First-principles data

At the PBEsol (partly with r2SCAN force constants) + T-matrix and Boltzmann transport level, P_Si in 3C-carborundum (1×10²⁰ cm⁻³ of defects in the +1 charge state, neglecting phonon-carrier scattering) (remark: the same calculation in r2SCAN missed its lab check on dopants that give free carriers; the defect's scattering is probably a little low) shows a lattice thermal conductivity at 300 K with defect scattering from force-constant changes only of 452 W/mK.